Zn substituting for Ge (Zn(Ge)) in trigonal GST-147 (1 in 4) was studied in HSEsol, where its computed width of the largest electronic gap close to E_F equals 0.412 eV and its computed E_LUMO − E_HOMO equals 0.412 eV. Experimentally, GeSb4Te7 (amorphous) has an optical gap of 0.5 eV (film, optical transmission).
H substituting for O (next to 2 Nb) in R-Nb2O5 (C2/m) (1 in 30) was studied in r2SCAN+D3(BJ), where its computed width of the largest electronic gap close to E_F equals 2.645 eV and its computed E_LUMO − E_HOMO equals 0.000 eV. In the lab, Nb2O5 (phase not stated) shows a band gap of 3.4 eV (n-type).
Zn substituting for Ga (site 4 of 4) in Ga4Al3N7 (Cm) (1 in 8) was studied in DFT-HSE06, where its computed width of the largest electronic gap close to E_F equals 3.566 eV and its computed E_LUMO − E_HOMO equals 0.000 eV.
Ga substituting for Si (Ga(Si)) in Ag2ZnSiO4 (#82) (1 in 4) was studied in DFT (LDA), where its computed width of the largest electronic gap close to E_F equals 0.408 eV and its computed E_LUMO − E_HOMO equals 0.000 eV.